{"formula": "NiPt", "sg": "R-3m, no. 166", "case": "uniaxially strained by +2.4% along [0001]", "xc": "GGA-PBEsol", "mean transverse strain [%]": -0.551}
{"formula": "AlC2V", "sg": "P3m1, no. 156", "case": "uniaxially strained by +1% along [0001]", "xc": "GGA-PBEsol", "mean transverse strain [%]": -0.214}
{"formula": "GeN2Zn", "sg": "P3m1, no. 156", "case": "uniaxially strained by +1.6% along [11-20]", "xc": "GGA-PBE", "mean transverse strain [%]": -0.386}
{"formula": "MnCoPd3Ni3", "sg": "P-4m2", "case": "+2% uniaxial strain along [001]", "xc": "GGA-PBEsol", "mean transverse strain [%]": -0.710}
{"formula": "NbO6RuSr2", "sg": "P4/mmm, no. 123", "case": "uniaxially strained by +1% along [110]", "xc": "GGA-PBE", "mean transverse strain [%]": -0.300}
{"formula": "GeHf4O16Si2Sn", "sg": "P-4m2, no. 115", "case": "uniaxially strained by -0.8% along [001]", "xc": "GGA-PBEsol", "mean transverse strain [%]": 0.254}
{"formula": "As2In4NP", "sg": "R3m, no. 160", "case": "uniaxially strained by -4.5% along [0001]", "xc": "GGA-PBE", "mean transverse strain [%]": 1.302}
{"formula": "As2In6P3Sb", "sg": "P-4m2, no. 115", "case": "uniaxially strained by -1.2% along [110]", "xc": "GGA-PBEsol", "mean transverse strain [%]": 0.443}
{"formula": "ordered Mg0.5Zn0.5O", "sg": "P3m1, no. 156", "case": "uniaxially strained by +0.8% along [0001]", "xc": "GGA-PBE", "mean transverse strain [%]": -0.239}
{"formula": "B4CrFe", "sg": "P-6m2, no. 187", "case": "uniaxially strained by -1% along [1-100]", "xc": "GGA-PBEsol", "mean transverse strain [%]": 0.287}
{"formula": "Cd4Mg2Se3Te3", "sg": "P3m1, no. 156", "case": "uniaxially strained by -2.4% along [11-20]", "xc": "GGA-PBEsol", "mean transverse strain [%]": 0.818}
{"formula": "MgSnN2", "sg": "R3m", "case": "+3% uniaxial strain along [0001]", "xc": "GGA-PBE", "mean transverse strain [%]": -0.477}